- zircon-type TbAsO4(100)/monoclinic As2Te3(001) heterojunction: r2SCAN+rVV10 with HSE06 band edges (remark: 4f levels left out) valence offset (film less substrate) -4.06 eV, conduction offset (film less substrate) 1.28 eV